DFT results

Within r2SCAN, the (110) surface of PaSc3Ir4Sb4 (P-43m) is found to have a surface energy of 1.26 J/m2.

Within r2SCAN, an orthorhombic Ba3Sn4Ge2(100) slab (Pnma, No. 62) is found to have a surface energy of 0.44 J/m2.

Within r2SCAN+rVV10, a cubic Li3NbTe4(100) slab (P-43m, No. 215) (remark: may be polar) is found to have a surface energy of 0.38 J/m2.

an orthorhombic CaPbSnGeTe4(001) slab (Pmmm, No. 47) was studied in r2SCAN+rVV10 (remark: perhaps lowered by a distortion), where its surface energy equals 0.35 J/m2.

Within r2SCAN, a (01-1)-oriented surface of triclinic Li3WO4(OH) (P-1, No. 2) is found to have a surface energy of 0.49 J/m2.

Within r2SCAN, a tetragonal Mo4O5(112) slab (I4_1/amd, No. 141) is found to have a surface energy of 1.47 J/m2.

a tetragonal SrHfS4(112) slab (P4_2/mmc, No. 131) was studied in r2SCAN+rVV10 (remark: perhaps lowered by a distortion), where its surface energy equals 0.37 J/m2.

a monoclinic Lu2VMnC3(20-1) slab (Cm, No. 8) was studied in PBEsol, where its surface energy equals 2.29 J/m2.

a monoclinic Al2GeO5(31-4) slab (C2/c, No. 15) was studied in r2SCAN, where its surface energy equals 1.55 J/m2.

The (0001) surface of Mg2MoCr3C2 (P63/mmc) was studied in r2SCAN, where its surface energy equals 1.43 J/m2.

an orthorhombic Zr6MnRu3Al2O2(112) slab (Imm2, No. 44) was studied in r2SCAN, where its surface energy equals 2.02 J/m2.

Within r2SCAN, a monoclinic Mg5Si2O8F2(100) slab (P2_1/c, No. 14) is found to have a surface energy of 1.30 J/m2.

Within r2SCAN, the (111) surface of Mn4Co8Si3B (Pm-3m) is found to have a surface energy of 2.39 J/m2.

Within r2SCAN, a tetragonal Cu2MgZrS4(112) slab (I-4, No. 82) is found to have a surface energy of 0.61 J/m2.

an orthorhombic ScNb3Mn4Be4(011) slab (Pmm2, No. 25) was studied in r2SCAN, where its surface energy equals 2.15 J/m2.

a hexagonal FeCoSi(21-31) slab (P-62m, No. 189) was studied in r2SCAN, where its surface energy equals 2.25 J/m2.